DFT results

Within r2SCAN+rVV10 with HSE06 band edges, the PtAs$_2$ (100)/Th$_3$P$_4$ (100) heterojunction is found to have a barrier height for electrons going from Th$_3$P$_4$ to PtAs$_2$ of 0.0928 eV.
the CuRhO$_2$ (11$\bar{2}$0)/cubic C (111) heterojunction, coincidence cell 2 was studied in r2SCAN+rVV10 with HSE06 band edges, where its barrier height for electrons going from C to CuRhO$_2$ equals -2.55 eV.